Computed values

α-cristobalite SiO2(101) with 4.9 × 10¹⁴ Si-CH3 cm⁻², etch step (*O)3Si(CH3) + HF(g) + HF(g) → (*O)3SiF + CH4(g) + HF(g) (HF replacing CH3, with a second HF as the proton's relay), simulation box with 1.63 nm² in-plane area by HSE06-D3(BJ)//r2SCAN+rVV10 with a CCSD(T) cluster correction (remark: r2SCAN+rVV10 missed its lab check on barriers) → ΔE‡ relative to the adsorbed reactants 2.58 eV, transition-state energy relative to the separated reactants 1.82 eV, backward activation energy Ea,b (adsorbed products as reference) 3.79 eV